MoOBr2 (C2/m, No. 12), under 2 GPa pressure
functional: PBEsol+DMFT
max. long-lived d moment (PM state): 0.238 μ_B
maximum instantaneous local moment of a d shell: 1.717 μ_B
mass enhancement factor: 1.253

HfTa2CrC3 (R3m)
functional: PBEsol+DMFT
max. long-lived d moment (PM state): 0.609 μ_B
maximum instantaneous local moment of a d shell: 2.056 μ_B
mass enhancement factor: 1.237